DFT results

[optB88-vdW//rev-vdW-DF2] CO2(ads) → CO(ads) + O(ads) on Ru(0001) with a preadsorbed CO density of 9.8 nm⁻², periodic surface cell of 1.02 square nanometres (remark: the same calculation in rev-vdW-DF2 missed its lab check on clean surfaces' barriers; the barrier may be too high, as the path starts above the reactants' lowest state): intrinsic activation energy of the surface step, from the adsorbed reactant = 0.80 eV, reverse activation energy relative to the separately adsorbed products = 1.36 eV